orthorhombic MnMoO6Te (P21212), sheet, 1 layer / r2SCAN+rVV10 (remark: not the ground state) / ionization potential 6.4 eV
rhombohedral Cl6Cu2Te (R-3), sheet, 2 layers / r2SCAN+D3(BJ) / calculated band gap 1.7 eV
MgPtCuIn (F-43m), (110) surface, 9.0 Å film / r2SCAN (remark: doubtful) / density of states within about 0.2 eV of the Fermi level 0.272 states/eV per atom
tetragonal Ga2MoTi2 (P4/mbm), (101) face, 12.1 Å film / BEEF-vdW / density of states within about 0.2 eV of the Fermi level 0.741 states/eV per atom
tetragonal BaGa3In4 (P4/mmm) / r2SCAN / density of states within about 0.4 eV of the Fermi level 0.309 states/eV per atom
tetragonal CrGeO4 (I41md), (110) face, 4.4 Å film / r2SCAN / net moment 0.3 μB per atom
orthorhombic BaCu3InS4 (Ama2), gallium dopant on an indium site, 1 in 4 / r2SCAN / lattice constant a 10.52 Å / lattice constant b 10.73 Å / lattice constant c 6.636 Å / mean distance from the doped site to its 4 nearest neighbours 2.315 Å / change in volume per atom -1.272 %
monoclinic Fe4NiPd2Pt2 (C2/m), (100) face, 5.4 Å film / HSE06 / density of states within about 0.2 eV of the Fermi level 0.402 states/eV per atom / spin polarisation near the Fermi level -41.91 % / largest spin moment on one atom 3.537 μB
orthorhombic AsCZr3 (Cmcm) / PBEsol / volume 17 Å³ per atom
orthorhombic Hf2NiSi3 (Fmmm), neutral antisite silicon on the nickel sublattice, 36-atom cell / r2SCAN / mean outward shift of the defect site's first shell of neighbours 0.118 Å / largest shift of a host atom 0.120 Å
orthorhombic Ba5P4 (Cmce), (001) face, 16.7 Å film / r2SCAN / electron affinity 1.1 eV
Lu8CNO6 (Fm-3m) / WC / density of states within about 0.4 eV of the Fermi level 0.271 states/eV per atom